Simulation summary

## monoclinic Y2GeSiO7 (space group Cm, monoclinic), (010) biaxial strain, ε = -0.75%
PBE results
strain-induced change in total energy: 1.105 meV/atom
⟨σ_∥⟩ (tension positive): -1.532 GPa